Computed values

At the DFT-PBEsol level, AuAsSe [P2₁/m, #11] shows a DOS near EF (about ±0.2 eV) of 0.368 states/eV per atom.
According to DFT (r2SCAN), CoCuInSb [P2/m] has a DOS near EF (about ±0.2 eV) of 0.481 states/eV per atom.
According to LAK, Ti3Rh2Cu2Al [Pmm2] (+2.4% biaxial strain in the (001) plane) has a DOS near EF (about ±0.2 eV) of 0.824 states/eV per atom.
According to LDA (VWN), PdSe [P6₃mc, #186] has a DOS near EF (about ±0.2 eV) of 0.857 states/eV per atom and a mean Fermi speed of 4.619 10⁵ m/s.